bare Ta(110), surface Ta atom (bonded to 10 Ta, and to O of the adsorbate; level with the adsorbate-free surface's top heavy atom; one of 2 alike) beside reacted H2O (split into OH (on Ta) and H (on Ta)), coverage 0.81 per nm² | r²SCAN+rVV10 (remark: other products may be lower) | shortest Ta–Ta bond length: 2.79 Å | maximum Ta–Ta bond length: 3.30 Å | surface–adsorbate Ta–O bond length: 2.23 Å